{"compound": "hexagonal AlAu(0001) surface", "space_group": "P63/mcm", "system": "4.8 Å film", "method": "vdW-DF2", "remark": "doubtful", "density of states within about 0.2 eV of the Fermi energy [states/eV per atom]": 0.385}
{"compound": "monoclinic ordered Hf0.5Zr0.5STe", "space_group": "Cm", "system": "2D sheet, 1 layer", "method": "r²SCAN+D3(BJ)", "VBM depth below vacuum [eV]": 5.13}
{"compound": "tetragonal Si3SrZn4", "space_group": "P4/mmm", "system": "Ba dopant on a Sr site, 1 in 4", "method": "r²SCAN-L", "remark": "doubtful: it includes the strain energy of another functional's geometry", "substitution energy E_sub [eV]": -0.08}
{"compound": "monoclinic MnPtSe4", "space_group": "C2/m", "system": "2D sheet, 1 layer", "method": "sX-LDA", "remark": "not the ground state", "maximum site-projected spin moment [μ_B]": 4.384}
{"compound": "cubic As3Ti4", "space_group": "I-43d", "system": "neutral native Ti interstitial, 28-atom cell", "method": "HSE06", "density of states within about 0.4 eV of the Fermi energy [states/eV per atom]": 0.484}
{"compound": "Co3PdNi3", "space_group": "I4mm", "method": "EAM (force field)", "atomic volume [A^3/atom]": 11.6}
{"compound": "hexagonal C2GaSTi4", "space_group": "P-6m2", "system": "neutral vacant S site, 32-atom cell, from the pure elements", "method": "HSE06", "remark": "doubtful: it includes the strain energy of another functional's geometry", "defect formation energy [eV]": 3.74}
{"compound": "orthorhombic CoGe2Y(100) surface", "space_group": "Cmcm", "system": "10.2 Å film", "method": "r²SCAN", "work function φ [eV]": 4.18}
{"compound": "rhombohedral BrCl2Rb", "space_group": "R-3m", "system": "Te dopant on a Br site, 1 in 12", "method": "GGA-PBEsol", "total magnetization of the cell [μ_B]": 1, "maximum site-projected spin moment [μ_B]": 0.388}
{"compound": "trigonal BaO8TiV2(10-10) surface", "space_group": "P-3m1", "system": "4.8 Å film", "method": "vdW-DF3-opt1", "conduction band minimum below the vacuum level [eV]": 4.16}
{"compound": "SrLaCo", "space_group": "Cmcm", "system": "(100) surface, 5.9 Å film", "method": "PBEsol+DMFT", "maximum long-time d-shell magnetic moment in the paramagnetic phase [μ_B]": 0.421, "max. d-shell μ_inst [μ_B]": 1.440}
{"compound": "tetragonal GaKPo2(100) surface", "space_group": "I4/mcm", "system": "8.7 Å film", "method": "HSE06", "theoretical band-gap energy [eV]": 1.87}
{"compound": "monoclinic C3NbSe6Ta5", "space_group": "Cm", "method": "HSE06+D3(BJ)", "theoretical band-gap energy [eV]": 0.00}
{"compound": "Fe3CoP4", "space_group": "Pm", "system": "Ni substituting for Co, 1 in 4", "method": "PET-OMat-S (machine-learned potential)", "substitution energy E_sub [eV]": 0.28}
{"compound": "rhombohedral Ba6Ni5O15", "space_group": "R32", "system": "Mg dopant on a Ni site (site 3 of 3), 1 in 5", "method": "MN12-SX", "theoretical max. energy gap near EF [eV]": 2.957, "theoretical E_LUMO − E_HOMO [eV]": 2.957, "total magnetization of the cell [μ_B]": 0.000, "maximum site-projected spin moment [μ_B]": 0.000}
{"compound": "triclinic ordered NbAs0.5P0.5", "space_group": "P1", "system": "Mo dopant on a Nb site (site 1 of 4), 1 in 12", "method": "r²SCAN+rVV10", "remark": "doubtful: it includes the strain energy of another functional's geometry", "substitution energy E_sub [eV]": 1.02}
{"compound": "TaMoRuCoRh4", "space_group": "Amm2", "method": "r²SCAN", "atomic volume [A^3/atom]": 13.8}
{"compound": "monoclinic SSb3ScSe4Te", "space_group": "Pm", "method": "r²SCAN+D3(BJ)", "harmonic average of the effective mass of holes over crystal directions [m_0]": 0.225, "ΔE_mix vs. Pm ScSb3Se4Te2 and Pm ScSb3Se4S2 [meV per atom]": 0.664}
{"compound": "V4TiNbGa4", "space_group": "P4/m", "method": "GGA-PBEsol", "theoretical band-gap energy [eV]": 0.00}
{"compound": "trigonal AlPd3Sc2", "space_group": "P-3m1", "system": "Cd dopant on an Al site, 1 in 8", "method": "GAM", "density of states within about 0.4 eV of the Fermi energy [states/eV per atom]": 0.651}
{"compound": "orthorhombic AlN6Sc5", "space_group": "Pmmm", "system": "neutral O at an interstitial site, 48-atom cell, from the pure elements", "method": "r²SCAN+D3(BJ)", "defect formation energy [eV]": -0.11}
{"compound": "trigonal ordered Mg0.5Cd0.5S", "space_group": "P3m1", "system": "neutral native Mg interstitial, 32-atom cell", "method": "HSE06", "theoretical max. energy gap near EF [eV]": 1.610, "theoretical E_LUMO − E_HOMO [eV]": 1.307}
{"compound": "La2CuGa4Al3", "space_group": "C222", "system": "In substituting for Al (5-fold site), 1 in 9", "method": "r²SCAN", "density of states within about 0.4 eV of the Fermi energy [states/eV per atom]": 0.284}
{"compound": "KIrS2", "space_group": "R-3m", "system": "(11-20) surface, 7.4 Å film", "method": "GGA-PBEsol", "conduction band minimum below the vacuum level [eV]": 3.24}
{"compound": "RuRhNi2", "space_group": "I-4m2", "system": "(100) surface, 7.2 Å film", "method": "mTASK", "density of states within about 0.2 eV of the Fermi energy [states/eV per atom]": 1.552}
{"compound": "tetragonal Co2Fe3Ni3", "space_group": "P4mm", "method": "PBEsol+DMFT", "maximum long-time d-shell magnetic moment in the paramagnetic phase [μ_B]": 2.115, "max. d-shell μ_inst [μ_B]": 2.541}
{"compound": "A15 chromium metal", "system": "substitutional Hf (14-fold site), 1 in 32", "method": "GGA-PBEsol", "substitution energy E_sub [eV]": 1.36}
{"compound": "trigonal PbS2Zn", "space_group": "P3m1", "system": "Se dopant on a S site (site 4 of 4), 1 in 16", "method": "PBEsol+D3", "remark": "doubtful: it includes the strain energy of another functional's geometry", "substitution energy E_sub [eV]": 0.24}
{"compound": "Au2GaSn2", "space_group": "Cmc21", "system": "(010) surface, 13.0 Å film", "method": "r²SCAN", "surface energy γ [J/m²]": 0.64}
{"compound": "Ba3CaRu2O9", "space_group": "P63/mmc", "system": "neutral O vacancy (next to 2 Ru), 30-atom cell", "method": "r²SCAN+D3(BJ)-ATM", "remark": "not the ground state; doubtful: the cells may be in different spin or electronic states, so their differences needn't come from the stated change", "total magnetization of the cell [μ_B]": 10, "maximum site-projected spin moment [μ_B]": 1.643}
{"compound": "monoclinic Cu8MgY3", "space_group": "Cm", "system": "Au dopant on a Cu site (site 3 of 4), 1 in 24", "method": "r²SCAN", "substitution energy E_sub [eV]": -0.92}
{"compound": "orthorhombic lead(II) chloride(001) surface", "system": "5.0 Å film", "observed": "bulk PbCl2 (orthorhombic, Pnma): band gap = 4.86 eV (5 K, from n=1 and n=2 excitons, assumed hydrogenic, exciton series)", "method": "GGA-PBEsol", "theoretical minimum direct band gap [eV]": 2.511}